Calculated properties

Hg3Bi2S2Cl8 [C2/m, monoclinic] | PBE+D3(BJ) | formation energy -0.86 eV per atom
copper thiochromite [Fd-3m, cubic], Fd-3m input geometry | DFT (LDA) (remark: doubtful: it includes the strain energy of another functional's geometry) | formation energy -0.64 eV per atom
Sr2HfPbO6 [I4/m, tetragonal] | DFT-PBEsol | formation energy -2.60 eV per atom
Ta6AlSiC4 [P-6m2, hexagonal] | DFT-PBE | formation energy -0.59 eV per atom
PtMoS4 [P-3m1, trigonal] | rev-vdW-DF2 | formation energy -0.56 eV per atom
Li2CaVF8 [I-4, tetragonal] | PBE+U | formation energy -3.35 eV per atom
Ge2Y2O5 [P-3m1, trigonal] | r2SCAN+rVV10 | formation energy -2.26 eV per atom
Al3V3N8 [R-3m, rhombohedral] | PET-OMAD-S (machine-learned potential) | formation energy -0.95 eV per atom